Computed values

- SiO2(101) (α-cristobalite, 4.9 single silanols/nm²), band of the umbrella of CH3 bonded to C (mixed with the wag of CH2 bonded to C and N; 8 modes per cell) at the reacting site after the step O-H* + Hf(NEt2)4 → O-Hf(NEt2)3* + HNEt2, 1.6 nm² per periodic cell: DFT-PBEsol (remark: such values missed their lab check in r2SCAN+rVV10; the product may have lower forms) intensity-weighted ⟨ν̃_harm⟩ 1323 cm-1